Task: estimate the r2SCAN result for Sn2BiSbS5 (space group Cmc21).
Answer: calculated density 5.005 g/cm^3, average distance from each atom to its closest neighbor 2.639 Å, a 3.949 Å, lattice constant b 18.13 Å, c-axis length 13.50 Å and average distance from the S site to its first coordination shell 2.983 Å

Task: estimate the PBEsol result for CaMn2NbO6 (space group P1) (remark: without LO-TO splitting).
Answer: highest Γ-point phonon frequency 676 cm-1